Density: calculated and measured

### gillespite (BaFeSi4O10)
| source | value | notes |
|---|---|---|
| measured | 3.402 g/cm³ | gillespite |
| r2SCAN+U | 3.35 g/cm³ | calculated |

### KSb3O5 (P21/c)
| source | value | notes |
|---|---|---|
| measured | 4.84 g/cm³ | - |
| DFT (r2SCAN) | 4.68 g/cm³ | calculated |

### orthorhombic YbFeO3
| source | value | notes |
|---|---|---|
| measured | 8.35 g/cm³ | orthorhombic |
| measured | 8.353 g/cm³ | single crystal, X-ray density, X-ray diffraction |
| DFT (r2SCAN) | 8.4 g/cm³ | calculated |
| r2SCAN+U | 8.33 g/cm³ | calculated |

### monazite NdPO4
| source | value | notes |
|---|---|---|
| measured | 5.43 g/cm³ | monazite, natural mineral, calculated from cell |
| DFT (r2SCAN) | 5.39 g/cm³ | calculated |

### Ce2Zr2O7 (Fd-3m)
| source | value | notes |
|---|---|---|
| measured | 6.18 g/cm³ | pyrochlore |
| r2SCAN+U | 6.14 g/cm³ | calculated |
| DFT (r2SCAN) | 6.15 g/cm³ | calculated |

### ZnP2 (P41212)
| source | value | notes |
|---|---|---|
| measured | 3.51 g/cm³ | tetragonal |
| r2SCANh | 3.58 g/cm³ | calculated |
| r2SCAN+rVV10 | 3.62 g/cm³ | calculated |
| hybrid DFT (HSE06) | 3.53 g/cm³ | calculated |
| DFT (PBEsol) | 3.644 g/cm³ | calculated |
| DFT (r2SCAN) | 3.59 g/cm³ | calculated |

### Al4(PO4)3(OH)3 (C2/c)
| source | value | notes |
|---|---|---|
| measured | 3.09 g/cm³ | trolleite, monoclinic |
| DFT (r2SCAN) | 3.09 g/cm³ | calculated |

### gibbsite Al(OH)3
| source | value | notes |
|---|---|---|
| measured | 2.42 g/cm³ | gibbsite, X-ray density |
| measured | 2.44 g/cm³ | gibbsite |
| measured | 2.35 g/cm³ | gibbsite, specific gravity |
| r2SCAN+rVV10 | 2.51 g/cm³ | calculated |
| derived from the RPA on the volume (on r2SCAN's orbitals) | 2.406 g/cm³ | calculated |

### Bi3Ni18AsS16 (I4/mmm)
| source | value | notes |
|---|---|---|
| measured | 6.35 g/cm³ | arsenohauchecornite, tetragonal, directly measured, natural mineral |
| measured | 6.52 g/cm³ | arsenohauchecornite, tetragonal, calculated from X-ray cell |
| DFT (r2SCAN) | 6.73 g/cm³ | calculated |

### AlB2-type MnB2
| source | value | notes |
|---|---|---|
| measured | 5.3 g/cm³ | - |
| measured | 5.34 g/cm³ | hexagonal, theoretical density from lattice |
| r2SCAN+rVV10 | 5.42 g/cm³ | calculated |
| DFT (PBE) | 5.54 g/cm³ | calculated |
| DFT (r2SCAN) | 5.38 g/cm³ | calculated |

### SrEr2S4 (Pnma)
| source | value | notes |
|---|---|---|
| measured | 5.47 g/cm³ | CaFe2O4 type, X-ray density |
| hybrid DFT (HSE06) | 5.44 g/cm³ | calculated |
| DFT (r2SCAN) | 5.43 g/cm³ | calculated |

### UCo4B4 (P42/nmc)
| source | value | notes |
|---|---|---|
| measured | 9.39 g/cm³ | CeCo4B4 type, X-ray diffraction |
| DFT (r2SCAN) | 9.78 g/cm³ | calculated |
| DFT (PBE) | 9.85 g/cm³ | calculated |

### InPO4·2H2O (P21/c)
| source | value | notes |
|---|---|---|
| measured | 3.3 g/cm³ | β, monoclinic, calculated from X-ray cell |
| measured | 3.294 g/cm³ | β, monoclinic, calculated from X-ray cell |
| DFT (r2SCAN) | 3.3 g/cm³ | calculated |

### NdGaO3 (Pnma)
| source | value | notes |
|---|---|---|
| measured | 7.57 g/cm³ | orthorhombic, single crystal |
| measured | 7.561 g/cm³ | perovskite, from unit-cell volume |
| hybrid DFT (HSE06) | 7.53 g/cm³ | calculated |
| DFT (r2SCAN) | 7.52 g/cm³ | calculated |
| DFT (PBEsol) | 7.621 g/cm³ | calculated |
| r2SCANh | 7.58 g/cm³ | calculated |

### La2Si2O7 (P21/c)
| source | value | notes |
|---|---|---|
| measured | 4.85 g/cm³ | monoclinic |
| measured | 4.71 g/cm³ | type G (pseudo-orthorhombic, P21/n), powder, X-ray density |
| hybrid DFT (HSE06) | 5.14 g/cm³ | calculated |

### Cs2PdCl4 (P4/mmm)
| source | value | notes |
|---|---|---|
| measured | 3.39 g/cm³ | tetragonal |
| HSEsol | 3.36 g/cm³ | calculated |
| DFT (r2SCAN) | 3.24 g/cm³ | calculated |
| DFT (PBEsol) | 3.393 g/cm³ | calculated |
| DFT (PBE) | 3.108 g/cm³ | calculated |
| hybrid DFT (HSE06) | 3.15 g/cm³ | calculated |